We ran PBE on the (101) facet of ordered Mg0.5Zn0.5O (I41/amd, #141) (7.7 Å thick film) and found that its surface formation energy is 1.15 J m-2. When the (010) facet of Cd3SSeTe (Imm2, #44) (8.8 Å thick film) is calculated with HSE06@PBE, the computed band gap is 1.85 eV. When TiGe2O6 (C2) is calculated with PBEsol+U, the volume per atom is 15.2 Å^3/atom. When Sc9Al2InN12 (C2/m, #12) is calculated with PBE (remark: doubtful), the electron band mass is 0.34 m0. We ran PBEsol on I_Cl in α-CsCl (Pm-3m, #221) (1 in every 16 substituted) and found that its substitution energy E_sub is 0.85 eV. We ran PBE on NaLaHf2O6 (I-42m, #121) and found that its directional harmonic mean hole mass ⟨1/m_h*⟩⁻¹ is 1.232 m0. When C_P in In3Ga3P2As4 (P2, #3) (1 in every 4 substituted) is calculated with PBE, the lattice constant a is 5.752 Å, the lattice parameter b is 5.866 Å, the c-axis lattice parameter is 9.213 Å, the average distance from the dopant site to its 4 nearest neighbors is 2.154 Å and the volumetric strain based on volume per atom is -4.018 %. We ran PBE on Ba2Pt3O8 (R-3m) (remark: doubtful: it includes the strain energy of another functional's geometry) and found that its E_form is -1.22 eV per atom. We ran PBEsol on the (001) facet of zabuyelite (Li2CO3) (11.5 Å thick film) (remark: doubtful: it includes the strain energy of another functional's geometry) and found that its surface formation energy is 0.32 J m-2. We ran r2SCAN on the (111) surface of CuAl3 (Pm-3m) (6.7 Å film) and found that its E_vac − E_F is 4.14 eV. When RuNiPtAl3 (C2/m, #12) is calculated with SCAN (remark: doubtful: it includes the strain energy of another functional's geometry), the E_form is -1.01 eV per atom. We ran rev-vdW-DF2 on TaNbW2Se6S2 (Pm, #6) (remark: doubtful: it includes the strain energy of another functional's geometry) and found that its E_form is -0.78 eV per atom. We ran r2SCAN on V_Al⁰ (site 3 of 3) in CrAl3O6 (R3, #146) (calculated in a cell of 40 atoms) and found that its cell spin magnetic moment is 9 μB and its maximum spin magnetic moment on a single atom is 2.851 μB. When the (100) facet of WMnCo2P2 (Pmn21, #31) (7.1 Å thick film) is calculated with r2SCAN, the net magnetic moment μ is 0.71 μ_B/atom. When Sb_Zr in HfTiZr2O8 (C222, #21) (1 in every 6 substituted) is calculated with PBEsol, the cell spin magnetic moment is 1 μB and the maximum spin magnetic moment on a single atom is 0.118 μB. When Cd substituting for Y (6-fold site) in Y4As2S3 (P-6m2) (1 in 12) is calculated with r2SCAN, the substitution energy E_sub is 4.71 eV.